Calculated properties

Task: estimate the transition-state theory on r2SCAN-D4//PBE0-D3(BJ) result for the gas-phase reaction Sr(iPr-amd)2 + H2O → Sr(OH)(iPr-amd) + HiPr-amd (iPr-amd: N,N'-diisopropylacetamidinato) (remark: not checked against measurements; the saddle lies below the separated products; the reactants first form a complex; the barrier from the reactants' complex may be much higher).
Answer: log10 of the reaction frequency per molecule (s⁻¹) in 100 Pa of co-reactant at 200 °C 6.2 and log10 of the reaction frequency per molecule (s⁻¹) in 100 Pa of co-reactant at 300 °C 6.8

Q: What does TASK give for a Si vacancy (V_Si) near the interface of a coherent Si0.75Ge0.25 film on Si(001) (3.4 Å into the Si0.75Ge0.25 from interface 1, at a site bonded to 4 Si) (remark: one site in one model; shallow levels aren't counted; a nearby site is lower; a lower state of another sort isn't counted)?
A: The most stable defect charge state with the Fermi energy at the valence-band maximum of Si0.75Ge0.25 is 0.00 e and the stable defect charge state at E_F = E_C of Si0.75Ge0.25 is -2 e.

Task: estimate the r2SCAN+rVV10 result for the reaction Zn (adatom) + Al (top layer) → Zn (top layer) + Al (adatom) (an adatom's exchange into the top layer) on clean AlAs(110) surface (1.36 nm² cell).
Answer: ΔZPE‡ -0.01 eV and ZPE contribution to the reaction energy ΔE -0.02 eV

Task: estimate the PBEsol (partly with r2SCAN force constants) + T-matrix and Boltzmann transport result for a substitutional S impurity in carbon (C) in Fd-3m (charge +1, 1 unpaired electron, no free-carrier scattering) (remark: the same calculation in r2SCAN missed its lab check on dopants that give free carriers; leaves out scattering by the defect's spin or reorientation; rough, as it's largely extrapolated to long waves; from a small supercell, whose images affect the defect strongly; the force constants are rough).
Answer: lattice thermal conductivity κ_L (300 K, 1e21 defects/cm³) 171 W/mK

Q: What does one-shot HSE06 on r2SCAN+rVV10 orbitals and geometries give for an isolated slab with 8 metal-atom layers built from bulk ferroelectric Pca21 ZrO2 in the (011) orientation (polar axis c, 1×2 cell, with 3 × (F⁻ added on the positive face and O replaced by F on the negative face) per 76 Å² cell) (remark: not checked against measurements; it may have no barrier to the lower form; only metastable; the k-mesh can miss a band edge)?
A: The ionisation potential at the positive polar surface is 8.01 eV, the ionization energy (IE) at the face with negative polarization charge is 7.58 eV, the depth of the conduction band minimum below the vacuum level of the positive polar face is 2.89 eV, the electron affinity E_vac − E_C on the side with negative bound polarization charge is 2.46 eV and the calculated energy band gap (counting any surface states) is 5.1 eV.

Task: estimate the r2SCAN + Boltzmann transport with a constant mean free path result for Chevrel-phase Mo3Te4 (r2SCAN structure) (remark: not checked against measurements).
Answer: orbital MR (B ⊥ I, Bλ = 100 T nm, three-axis average) 5.8 %, orbital MR (B ⊥ I, Bλ = 1000 T nm, three-axis average) 130 %, orbital magnetoresistance with field parallel to current (average of three axes, B times mean free path = 100 T nm) 3.1 % and orbital magnetoresistance with field parallel to current (average of three axes, B times mean free path = 1000 T nm) 48 %

Q: What does HSE06 + one-dimensional multiphonon theory give for O substituting for N in beta-silicon nitride (on the N site with 3 Si neighbours at a mean 1.74 Å, net spin 1 μB at charge -2 and 0 μB at charge -3, in a metastable form at charge -3) (remark: it has rearranged away from the named sites; one charge is never the lowest (negative U); the repulsion is overstated; such values missed their lab check badly, and real capture can be far faster)?
A: The σ_n (direct multiphonon, 300 K, q = -2) is 1.5e-20 cm², the σ_n (direct multiphonon, 150 K, q = -2) is 4.8e-22 cm², the σ_n (direct multiphonon, 450 K, q = -2) is 7.3e-20 cm², the electron trapping coefficient at room temperature via direct multiphonon emission, trap charge state -2 prior to capture is 2.1e-13 cm³/s and the thermal activation energy of σ_n near 300 K, electron capture at q = -2 is 0.11 eV.

Task: estimate the scalar-relativistic r2SCAN result for an isolated pair of neutral Y and Hf atoms (lowest electronic state found).
Answer: highest occupied molecular orbital (HOMO) energy at r = 0.35 Å -3.48 eV, highest occupied molecular orbital (HOMO) energy at r = 0.4 Å -4.05 eV, highest occupied molecular orbital (HOMO) energy at r = 0.45 Å -4.76 eV, highest occupied molecular orbital (HOMO) energy at r = 0.5 Å -5.12 eV, highest occupied molecular orbital (HOMO) energy at r = 0.6 Å -5.28 eV and highest occupied molecular orbital (HOMO) energy at r = 0.7 Å -4.95 eV

Q: What does r2SCAN+rVV10 give for the etch step *NiCl + *Cl → NiCl2(g) (the Ni is an adatom, and takes Cl from the terrace) on NiAl(110) surface carrying 4.3 Cl atoms per nm² on its terrace (0.92 nm² cell) (remark: not checked against measurements)?
A: The energy barrier from the start of the reaction path is 0.13 eV.

Task: estimate the PBEsol result for the polar Pca2₁ phase of Hf0.5Zr0.5O2 with 12.5 cat.% Gd and compensating vacancies on 3.12% of O sites ((111) film at -2% biaxial strain, one quasi-random Hf14Zr14Gd4O62 cell) (remark: not checked against measurements).
Answer: a-axis lattice parameter 5.211 Å, lattice constant b 5.055 Å and c-axis lattice parameter 5.116 Å

Q: What does r2SCAN+rVV10 give for pivalic acid adsorbed on pristine TiN(100) (1.16 nm² cell) (remark: not checked against measurements)?
A: The adsorption energy for molecular (undissociated) adsorption, negative if favourable is -1.33 eV.

Task: estimate the HSE06+rVV10 on r2SCAN+rVV10 geometries result for free-standing monolayer 1H-MoTe2 with O in place of one Te of the upper face (in a periodic sheet of 63 atoms).
Answer: highest filled level relative to the vacuum (upper face) -5.37 eV and lowest empty level relative to the vacuum (upper face) -3.89 eV

Q: What does r2SCAN give for B on an interstitial site at the growth-type I1 stacking fault on (0001) in ruthenium (Ru) in P6_3/mmc?
A: The Bader charge of B at the lowest-energy site in the fault is -0.12 e, the nearest-neighbor distance of B at the most stable fault site is 2.012 Å, the net atomic charge of B from Bader analysis, far from the fault is -0.12 e, the shortest interatomic distance to B at a site far from the fault is 2.017 Å and the relaxation volume far from the fault is 8.7 Å3.

Q: What does r2SCAN with semicore states give for an In atom (bonded to 5 O at 2.01 to 2.22 Å) in amorphous InGaZnO4 of low density (5.53 g/cm³) (defect-free, quenched sample 4) (remark: such values missed their lab check, which had only other elements; a learned potential made the glass; the sign means little, as η is near 1)?
A: The ¹¹⁵In C_Q is -295 MHz.

Task: estimate the HISS result for chlorine substituting for oxygen in amorphous indium zinc oxide with In:Zn = 5:1 (mean over sites) (remark: a learned potential made the glass; not checked against measurements; some sites trap no further electrons; some of its traps are shallow in r2SCAN, and may ionise in a larger cell).
Answer: (+/−) transition level below the conduction band -1.22 eV

Q: What does rev-vdW-DF2 give for AlH3/Al3Sc(111) with mixed Al/Sc termination (remark: some starts fell apart, so it may be short-lived)?
A: The minimum Al-Al bond length between adsorbate and surface is 2.66 Å, the minimum adsorbate–surface Al–Sc distance is 2.68 Å, the minimum adsorbate–surface H–Sc distance is 2.06 Å, the minimum adsorbate–surface H–Al distance is 1.88 Å and the largest Al-H bond length inside the adsorbate is 1.94 Å.

Task: estimate the LC-ωPBE-D3(BJ)/SMD//B3LYP-D4 result for the aqueous cleavage of the Al-N bond of Al(OH)2(H2O)-NHAl(OH)2(H2O) (a cluster model of AlN) by H2O2 (keeping its O-O bond) (3 further explicit waters, etchant at 1 mol/L, a path on which the metal first binds the new group) (remark: this method missed its lab check; the metal has fewer neighbors than in many solids, so may react far more easily than its film; the metal may hold too few waters; ωB97M-V's barriers on metals are below measured ones; forms with a further bridge, which can be much lower, were left out).
Answer: Gibbs energy of activation at 25 °C taken as the largest increase from the reactants or any preceding minimum 64.2 kJ/mol and per-bond log10 TST rate (rate in s⁻¹) for 1 M etchant at T = 25 °C 1.5

Task: estimate the harmonic transition-state theory on optB88-vdW//rev-vdW-DF2 result for the formation of IrCl₂* and HCl* from IrCl₃* and H* on the Si-terminated (011) facet of IrSi (unit cell with b < a < c) (remark: the same calculation in rev-vdW-DF2 missed its lab check on barriers; a lower path, on which other bonds change too, may exist).
Answer: log10 k_b (s⁻¹ per site, unit coverages) at 300 °C 7.5

Task: estimate the r2SCAN on HSE06 geometries result for F at an interstitial site paired with C at an interstitial site in diamond cubic silicon in Fd-3m (charge 0, spin 1/2, about Cs symmetry, nucleus: Si with 4 Si at 2.34 to 2.36 Å, 3.32 Å from the atom with the most spin, mean of 2 alike) (remark: sensitive to the k-mesh; the isotropic part lacks core polarization).
Answer: isotropic part of the ²⁹Si hyperfine tensor -29.8 MHz and anisotropic ²⁹Si hyperfine constant b (A∥ = a + 2b) -4.33 MHz

Task: estimate the binary-encounter-Bethe (BEB) theory on Hartree-Fock orbitals with an ωB97M-V threshold result for gaseous MgCl(OiPr) (name: chloro(isopropoxo)magnesium) (remark: not checked against measurements).
Answer: total electron-impact ionization cross section at the peak 15.5 Å² and position of the maximum in the electron ionisation cross-section 73 eV

Q: What does r2SCAN give for an interstitial Bi atom in amorphous hydrogenated silicon carbonitride, a-SiCN:H, containing 39 at.% H (charge -1, mean over cells' lowest sites) (remark: the glass is a bond-switching model)?
A: The Bader charge of Bi is 0.00 e and the total spin magnetic moment is 0 Bohr magnetons.

Task: estimate the r2SCAN result for 50% Zr-substituted polar orthorhombic HfO2 (Pca21) with layer-by-layer dopant filling of adjacent cation planes normal to a (stress-free, Hf16Zr16O64 cell).
Answer: a-axis lattice parameter 5.267 Å, lattice constant b 5.050 Å and c-axis lattice parameter 5.078 Å

Q: What does a collision-limit estimate on PBE0-D3(BJ) give for the gas-phase reaction Ga(iPr)3 → Ga(iPr)2 + iPr (remark: not checked against measurements)?
A: The log10 k_∞ (s⁻¹), upper bound, 200 °C is -7.5, the log10 k_∞ (s⁻¹), upper bound, 300 °C is -2.6 and the log10 k_∞ (s⁻¹), upper bound, 400 °C is 0.9.

Q: What does r2SCAN with HSE06 band edges give for Fe substituting for Si in zincblende GeSi in F-43m (remark: this method missed its lab check on levels)?
A: The zero-phonon transition energy for hole capture by the q = -1 defect is 0.68 eV, the Franck-Condon shift d_FC for capture of a hole by a center of charge -1 is 0.09 eV, the average phonon energy for hole capture in charge state -1 is 28 meV, the lower limit on the Huang–Rhys factor for hole capture by a center of charge -1 is 3.2, the classical activation energy for non-radiative capture of a hole by the defect with charge -1 is 0.99 eV and the photoluminescence linewidth at room temperature for recombination of a valence-band hole with the defect in charge state -1 is 0.17 eV.

Task: estimate the scalar-relativistic Hartree-Fock result for the isolated neutral Sc–Tc diatomic system (lowest electronic state found, relative to the separate atoms) (remark: not checked against measurements).
Answer: two-body interaction energy at 1.2 Å separation 44.56 eV, two-body interaction energy at 1.3 Å separation 28.45 eV, two-body interaction energy at 1.4 Å separation 18.35 eV, two-body interaction energy at 1.5 Å separation 11.92 eV, two-body interaction energy at 1.6 Å separation 8.102 eV and two-body interaction energy at 1.8 Å separation 4.206 eV

Q: What does PBEsol on HSE06 geometries give for Zn substituting for Al in alpha-alumina in R-3c (charge 0, spin 1/2, about C1 symmetry, nucleus: Al with 6 O at 1.85 to 1.96 Å, 1.89 Å from the atom with the most spin) (remark: not a gapped ground state in this method; the isotropic part lacks core polarization)?
A: The isotropic hyperfine parameter a for ²⁷Al is -7.61 MHz and the axial part b of the aluminum-27 hyperfine interaction (A∥ = A_iso + 2b) is 0.31 MHz.

Task: estimate the LAK on r2SCAN geometries result for a Zn atom (bonded to 5 O; 2.91 Å from the defect) at an O vacancy (charge 0; the missing O was bonded to 2 In, 1 Ga and 1 Zn; nearest metals Ga at 1.7 Å, In at 2.1 Å, In at 2.4 Å, Zn at 2.7 Å and Zn at 2.9 Å) in a-In–Ga–Zn–O with cation ratio In:Ga:Zn = 2:1:3 (remark: such values missed their lab check; a learned potential made the glass; it may ionize in a larger cell).
Answer: ⁶⁷Zn NMR quadrupolar coupling parameter C_Q 20.3 MHz

Task: estimate the scalar-relativistic r2SCAN result for the isolated neutral H–Mg diatomic system (lowest electronic state found, relative to the separate atoms) (remark: not checked against measurements).
Answer: two-body interaction energy at 0.6 Å separation 28.98 eV, two-body interaction energy at 0.7 Å separation 19.52 eV, two-body interaction energy at 0.8 Å separation 12.86 eV, two-body interaction energy at 0.9 Å separation 8.105 eV, two-body interaction energy at 1 Å separation 4.744 eV and two-body interaction energy at 1.1 Å separation 2.410 eV

Task: estimate the optB88-vdW//rev-vdW-DF2 result for the elementary step CH3C* + * → CH2C* + H* on C54-TiSi2(111) with Si termination (remark: the same calculation in rev-vdW-DF2 missed its lab check).
Answer: barrier height from the adsorbed reactant to the transition state 0.65 eV

Task: estimate the r2SCAN result for a Zn atom (bonded to 4 O; 3.41 Å from the defect) at an O vacancy (charge +2; the missing O was bonded to 2 Ga and 2 Zn; nearest metals Ga at 2.1 Å, Zn at 2.4 Å, Zn at 2.8 Å, Ga at 3.0 Å and Zn at 3.4 Å) in amorphous gallium-zinc oxide (1:2 Ga:Zn) (remark: such values missed their lab check; a learned potential made the glass; includes a lasting rearrangement of the glass).
Answer: ⁶⁷Zn NMR quadrupolar coupling parameter C_Q 24.6 MHz and quadrupolar asymmetry parameter η_Q 0.73

Task: estimate the B2GP-PLYP-D3(BJ)//ωB97X-D3(BJ) result for the gas-phase electron-impact dissociative ionization e + SiH2FBr → SiHFBr⁺ + H + 2e (remark: not checked against measurements).
Answer: 0 K thermochemical threshold energy 11.74 eV

Task: estimate the r2SCAN result for N-for-O substitution in the Ru(0001)/a-SiO2/Ru(0001) stack (excess O: 1.1 nm⁻²) (9.7 Å from the electrode's outer plane at interface 1, in the amorphous SiO2, at a site bonded to 2 Si, 10.5×10¹³ per cm²) (remark: one site in one model).
Answer: charge state adopted at the electrode's Fermi energy -1 e, number of electrons transferred from the defect to the electrode (Bader) -0.61, Bader charge on N -2.34 e and shortest bond length of the N atom, to Si 1.7 Å